| formula | space group | functional | remark | result |
|---|---|---|---|---|
| monoclinic HfTiSe₆ | #6 | r²SCAN | doubtful: it includes the strain energy of another functional's geometry | formation energy -1.0 eV per atom |
| MoTa2W3 | P4/mmm | EAM (force field) | - | elastic constant C44 124.4 GPa; Poisson's ratio (Hill average) 0.305; longitudinal speed of sound in a polycrystal 4.910 km/s; transverse speed of sound in a polycrystal 2.602 km/s; elastic Debye temperature 340.3 K |